Calculated properties

Task: estimate the GGA-PBEsol result for Co1 Fe2 Pt1 [Cmcm, no. 63] (strained +4.5% in shear between [010] and [100]).
Answer: average nearest-neighbour interatomic distance 2.415 Å, d_min(Pt–first shell) 2.490 Å and maximum distance from Pt to its first-shell neighbors 2.933 Å